Computed values

r2SCAN+rVV10 run on Si(110) surface with each topmost Si atom bonded to one H atom, etch step (*Si)(*SiH)2SiF + F2(g) → (*SiH)2SiF2 + *SiF (F2 breaking the Si-Si back bond), periodic slab with a lateral area of 1.25 nm² (remark: its k-points omit Γ, so the gap may be too wide) finished: slab HOMO energy vs. vacuum before the reaction step = -5.45 eV, vacuum-aligned LUMO level of the starting slab = -3.37 eV, highest occupied energy level of the slab relative to vacuum after the reaction step and removal of any gaseous product = -5.76 eV, vacuum-referenced energy of the slab's lowest unoccupied state after reaction and desorption of any volatile product = -3.68 eV
r2SCAN+rVV10 run on α-cristobalite SiO2(101) with 4.9 single silanols per nm², etch step (*O)SiF3 + SF4(g) → *OSF3 + SiF4(g) (SF4 breaking the last Si-O back bond; once the site has reacted with 2 HF), 1.63 nm² cell finished: slab HOMO energy vs. vacuum before the reaction step = -8.26 eV, vacuum-aligned LUMO level of the starting slab = -1.62 eV, highest occupied energy level of the slab relative to vacuum after the reaction step and removal of any gaseous product = -8.35 eV, vacuum-referenced energy of the slab's lowest unoccupied state after reaction and desorption of any volatile product = -2.96 eV
r2SCAN+rVV10 run on hydroxylated monoclinic HfO2(001), with 7.6 bridging OH per nm², after adsorbing 3.8 HCl per nm², 1.05 nm² cell finished: Ev of the slab relative to E_vac = -7.97 eV, conduction band minimum of the slab relative to vacuum = -3.49 eV
r2SCAN+rVV10 run on β-Si3N4(0001) with 6.0 NH2 and 6.0 NH per nm², etch step (*N)2(*NH)SiF + HF(g) → (*N)2SiF2···*NH2 (HF adding across the Si-N back bond (to *NH); biaxially strained by -4%), 1.38 nm² cell finished: slab HOMO energy vs. vacuum before the reaction step = -4.30 eV, vacuum-aligned LUMO level of the starting slab = -0.59 eV, μ⊥(TS) − μ⊥(initial surface) per cell, positive toward the vacuum = -0.20 e Å